When Ga4BP4Sb (space group R3m, no. 160) is calculated with HISS, the calculated band gap Eg is 0.0 eV.
We ran PBEsol on the (100) surface of Mg2LaPt2 (space group I4/mmm) (4.1 Å film) and found that its calculated band gap Eg is 0.0 eV.
When the lead uranium cobalt oxide Pb2UCoO6 (space group Fm-3m, no. 225) is calculated with PBEsol (remark: doubtful), the calculated band gap Eg is 0.0 eV.
When a 2D sheet of B2NAs (space group C2, no. 5) (2-layer) is calculated with HSE06@PBE, the calculated band gap Eg is 2.5 eV.